First-principles data

crystal & space group & case & functional & remark & ρ(300 K) [μΩ cm] & experiment \\
\hline
ZnRhSr & Imma & - & DFT (PBEsol) & - & 35.5 & - \\
AlMg$_3$ & Pm-3m & - & DFT (PBEsol) & - & 5.2 & - \\
ZnRhTi & P4mm & - & DFT (PBEsol) & - & 44.8 & - \\
Ta$_5$As$_2$P$_3$ & P-6m2 & - & DFT (PBEsol) & doubtful & 21.2 & - \\
NbTaTiC$_3$ & P4mm & - & DFT (r2SCAN) & - & 23.7 & - \\
Al$_5$Rh$_4$Co & P4/m & - & DFT (PBEsol) & - & 5.8 & - \\
Zn$_2$AuBa & R3m & at the lattice parameters of BaCuZn$_2$ & DFT (PBEsol) & - & 30.0 & - \\
TiPS & P4/nmm & - & DFT (r2SCAN) & - & 50.6 & - \\
AlWMo$_2$ & Fm-3m & at the lattice parameters of Ti$_2$WAl & DFT (PBEsol) & - & 20.7 & - \\
Sc2MoAl3 & R-3m & - & DFT (r2SCAN) & - & 39.8 & - \\
Ta3Al & Cmcm & - & DFT (r2SCAN) & - & 43.4 & Ta3Al (phase not stated): resistivity 489 μΩ cm \\
Ti$_4$CN$_3$ & R-3m & - & DFT (r2SCAN) & - & 18.5 & - \\